Simulation summary

Q: What does r2SCAN give for a magnesium–vacancy defect pair (Mg_Hf–V_O) in monoclinic HfO2 (O sublattice position coordinated by 3 Hf atoms, mean separation 2.08 Å, total spin magnetization 1 μB (charge state +1), 0 μB (charge state 0)) (remark: one charge is never the lowest (negative U); this method missed its lab check)?
A: The transition level ε(0/+) measured from the VBM is 0.08 eV and the donor ionization energy (0/+) is 4.51 eV.

Q: What does r2SCAN give for Te on P's site next to a vacancy of P in zinc-blende GaP (F-43m) (in its lowest form at each charge) (remark: not checked against measurements)?
A: The defect relaxation volume for q = 0 is -4.3 Å^3, the (dE_f/dε_∥)_min over orientations, (001) biaxial strain, tension positive, q = 0 is -62 meV/%, the maximum dE_f/dε over defect orientations for biaxial tensile strain in the (001) plane, charge state 0 is 205 meV/%, the dE_f/dε for uniaxial stress ∥ [110] (ε > 0 in tension, q = 0, min. over orientations) is -50 meV/% and the maximum ∂E_form/∂ε over orientations, uniaxial tension along [110] with lateral relaxation, charge state 0 is 113 meV/%.

Task: estimate the PBEsol result for the band of the rock of CH3 bonded to C (mixed with the C-C stretch of CH3 bonded to C; the 2nd highest in wavenumber of 3 such; one mode per cell) at the reacting site before the step Et* + H* → C2H6 (earlier: C2H6 dissociates at a bond to H) on Rh(111) (clean) (1.0 nm² supercell) (remark: not checked against measurements).
Answer: per-cell infrared absorption intensity for light polarized normal to the surface 0.8 km/mol

Q: What does LAK on r2SCAN geometries give for a Zn atom (bonded to 4 O; 3.66 Å from the defect) at an O vacancy (charge 0; the missing O was bonded to 2 Ga and 1 Zn; nearest metals Ga at 1.2 Å, Ga at 1.6 Å, Zn at 2.1 Å, Zn at 2.8 Å and Ga at 3.2 Å) in amorphous Ga-Zn oxide (Ga:Zn = 1:1) (remark: such values missed their lab check; a learned potential made the glass)?
A: The electric quadrupole interaction constant C_Q(⁶⁷Zn) is 19.7 MHz.

Task: estimate the r2SCAN+rVV10 result for HfO2 (polar orthorhombic Pca2₁) doped with Y on 6.25% of the cation sublattice and charge-balanced by vacancies on 1.56% of O sites (-2% biaxial strain relative to the polar phase's (001) plane, lowest-energy orientation for this phase, one Hf30Y2O63 SQS cell) (remark: not checked against measurements).
Answer: ΔE relative to the polar Pca2_1 film -24.8 meV per formula unit

Task: estimate the optB88-vdW//rev-vdW-DF2 result for the reaction RuF5* + AlH3* → AlH3F* + RuF4* on Al/Ru-terminated RuAl(110) (remark: the same calculation in rev-vdW-DF2 missed its lab check; a lower minimum lies just before the saddle; the top lies below the separated reactants or products).
Answer: activation energy E_a (reference: reactants adsorbed separately) -0.17 eV

Task: estimate the TASK on r2SCAN geometries result for InSb (F-43m) with Se replacing 1.56% of the Sb atoms (2.3×10²⁰ cm⁻³) (regular array of uncharged dopant atoms, r2SCAN+rVV10-optimized cell of the undoped host, spin-orbit effects omitted) (remark: not checked against measurements; the Fermi level is uncertain; the sampled k-points may miss some valleys).
Answer: E_F − E_C 0.948 eV

Q: What does HSE06 on r2SCAN+rVV10 geometries give for La-doped zinc-blende ZnO (4.17% of cation sites) with 2.08% compensating cation vacancies (fully relaxed, single Zn45La2O48 SQS) (remark: this method missed its lab check)?
A: The calculated bandgap energy (counting any defect levels) is 2.6 eV.

Task: estimate the HSE06 result for a selenium–hydrogen defect pair (Se_Si–H_i) in diamond cubic Si (Fd-3m) (global-minimum configuration found for each charge state).
Answer: defect relaxation volume in charge state +1 at E_F = E_VBM 9.1 Å^3, relaxation volume of the defect with charge +1, electron chemical potential at the CBM 6.3 Å^3, dΔE_f/dε for (001) in-plane biaxial strain (positive in tension), q = +1, ε_F = 0 at the VBM -70 meV/%, strain sensitivity of the defect formation energy under [110] uniaxial tensile stress, signed minimum over orientations (q = +1, Fermi level at VBM) -50 meV/% and max. dE_f/dε over orientations (uniaxial stress ∥ [110], tensile ε > 0, q = +1, E_F = E_VBM) -15 meV/%

Q: What does r2SCAN+rVV10 give for the band of the bend of CH bonded to two C and Ru (mixed with the C-C stretch of CH bonded to two C and Ru; the 3rd highest in wavenumber of 4 such; 2 modes per cell) at the reacting site after the step N-H* + RuCp2 → N-Ru(C5H5)* + CpH on β-Si3N4(0001) with 6.0 NH2 and 6.0 NH per nm² (1.5 nm² cell) (remark: such values missed their lab check in r2SCAN+rVV10; the product may have lower forms)?
A: The intensity-weighted harmonic frequency ΣI_iω_i/ΣI_i is 1004 cm⁻¹ and the harmonic wavenumber after deuteration (H → D) is 775 cm⁻¹.

Q: What does transition-state theory with Eckart tunneling on r2SCAN-D4//ωB97X-D3(BJ) give for the gas-phase protolysis Ni(CH2CHCH2)Cp + HN(CH3)2 → Ni(N(CH3)2)Cp + CH3CHCH2 (remark: the same calculation in ωB97M-V missed its lab check on rates; needs a change of spin, so may be far slower)?
A: The decadic logarithm of the infinite-pressure rate coefficient in cm³ s⁻¹ molecule⁻¹ for the triplet route at 100 °C is -26.5, the decadic logarithm of the infinite-pressure rate coefficient in cm³ s⁻¹ molecule⁻¹ for the triplet route at 200 °C is -23.8, the decadic logarithm of the infinite-pressure rate coefficient in cm³ s⁻¹ molecule⁻¹ for the triplet route at 300 °C is -22.0 and the decadic logarithm of the infinite-pressure rate coefficient in cm³ s⁻¹ molecule⁻¹ for the triplet route at 400 °C is -20.7.

Q: What does LAK give for interstitial O in a TiN(001)/a-Al2O3/TiN(001) stack (interface 1, 2.1 Å on the electrode side, density per area 8.6×10¹³ cm⁻²) (remark: one site in one model; the defect moves or rebonds away from this site)?
A: The Q_Bader(O) is -1.47 e.